1. SrNiAuCd intermetallic (R3m, No. 160), lattice parameters set to SrNiAuZn values: MACE-MPA-0 (machine-learned potential) lowest optical phonon frequency at Γ (imaginary shown as negative) 70.94 1/cm
2. MgO2 (magnesium oxide) (Pa-3, No. 205), (001)-plane biaxial strain: -1.5%, cell clamped out of plane: PBEsol lowest optical phonon frequency at Γ (imaginary shown as negative) 215.5 1/cm, ⟨ε∞⟩ 3.023, static refractive index n(0) averaged over directions 1.739
3. wurtzite Si0.5Ge0.5 (P63mc, No. 186), strained +1.2% in shear between [11-20] and [0001]: PBEsol lowest optical phonon frequency at Γ (imaginary shown as negative) 66.09 1/cm
4. ordered GaTeBr0.5I0.5 (Cm, No. 8): LDA lowest optical phonon frequency at Γ (imaginary shown as negative) 29.72 1/cm
5. La2Ru4ZnSi3 (P-4m2): PET-OMat-S (machine-learned potential) lowest optical phonon frequency at Γ (imaginary shown as negative) 28.58 1/cm
6. TaAgCu4 (F-43m): EAM (force field) lowest optical phonon frequency at Γ (imaginary shown as negative) 57.11 1/cm
7. ordered In0.5Al0.5Sb0.75As0.25 (P-4m2, No. 115): PBEsol lowest optical phonon frequency at Γ (imaginary shown as negative) 42.15 1/cm
8. CdZn2SeTe2 (P2, No. 3), under uniaxial strain of +2.4% in the [010] direction, other dimensions fixed: PET-OMAD-S (machine-learned potential) lowest optical phonon frequency at Γ (imaginary shown as negative) 29.02 1/cm
9. rhombohedral Ni3C, +1.2% biaxial strain parallel to (0001): r2SCAN lowest optical phonon frequency at Γ (imaginary shown as negative) 129.8 1/cm
10. ordered Ba0.5Ca0.5S (P63/mmc, No. 194): HISS lowest optical phonon frequency at Γ (imaginary shown as negative) 60.51 1/cm
11. MgIr3 intermetallic (Imm2, No. 44), under 3 GPa pressure: PBEsol lowest optical phonon frequency at Γ (imaginary shown as negative) 122.9 1/cm
12. Cd2SiTe4 (I-42m, No. 121), lattice parameters set to Mg2SiTe4 values: PBEsol lowest optical phonon frequency at Γ (imaginary shown as negative) 41.24 1/cm, ⟨ε∞⟩ 8.732, static refractive index n(0) averaged over directions 2.955, linear birefringence (e-ray index minus o-ray index) -0.092
13. NaCuS (sodium copper sulfide) (P63/mmc, No. 194): PET-OMAD-S (machine-learned potential) lowest optical phonon frequency at Γ (imaginary shown as negative) 60.30 1/cm, orientation-averaged phonon thermal conductivity at 300 K 2.958 W m⁻¹ K⁻¹, basal-plane (⊥ c) lattice thermal conductivity at T = 300 K 3.848 W m⁻¹ K⁻¹, c-axis phonon thermal conductivity κph at T = 300 K 1.176 W m⁻¹ K⁻¹, isotropic average of the lattice thermal conductivity tensor at 300 K in the absence of isotopic disorder 2.993 W m⁻¹ K⁻¹
14. SnPb3S3Se (R3m, No. 160): LDA lowest optical phonon frequency at Γ (imaginary shown as negative) 32.49 1/cm
15. TiNbRu2 intermetallic (P4/mmm, No. 123), strained +3.6% in shear between [100] and [001]: HSE06 lowest optical phonon frequency at Γ (imaginary shown as negative) 119.0 1/cm
16. Y2LuInO (yttrium lutetium indium oxide) (P4/mmm, No. 123), under 15 GPa pressure: PBEsol lowest optical phonon frequency at Γ (imaginary shown as negative) 122.6 1/cm